Calculated properties

[PBE+D3(BJ)] InAlP2 (P-4m2): atomic volume = 23.0 Å³ per atom
[GGA-PBEsol] Cs4Cl3F (Pm-3m): bulk modulus B0 = 16 GPa
[GGA-PBEsol] HfTiN2 (P4/mmm), 1 + 1 superlattice (remark: doubtful): electron-phonon resistivity at 300 K = 19.0 uOhm cm
[DFT-LDA] Li2CuSb (F-43m): theoretical bandgap energy = 0.50 eV